We ran r²SCAN+rVV10, for its lowest face on rhombohedral Ca₂NaRbI₆ in R3̄ and found that its γ$_{s}$ is 0.12 J m⁻² and its E$_{vac}$ − E$_{VBM}$ for this surface is 7.33 eV.
When monoclinic KBa$_{2}$Mo$_{2}$ReO$_{12}$ in C2/c, #15 is calculated with r²SCAN, for its lowest face, the γ$_{s}$ is 0.21 J m⁻² and the E$_{vac}$ − E$_{VBM}$ for this surface is 7.20 eV.
We ran r²SCAN, for its lowest face on hexagonal Ti$_{11}$Hg$_{2}$Pb$_{2}$B$_{16}$ in P$\bar{6}$m2, #187 and found that its γ$_{s}$ is 0.14 J m⁻² and its work function is 4.50 eV.
We ran r²SCAN+rVV10, for its lowest face on tetragonal LiTi$_{3}$Cu$_{2}$ in P4/nmm, #129 and found that its γ$_{s}$ is 0.70 J m⁻² and its work function is 3.52 eV.